{"formula": "tetragonal NiPt4Cu4", "sg": "I4/mmm, No. 139", "xc": "r²SCAN", "mean atoms-in-molecules (AIM) charge on Ni [e]": 0.36, "mean atoms-in-molecules (AIM) charge on Pt [e]": -0.38, "mean atoms-in-molecules (AIM) charge on Cu [e]": 0.29}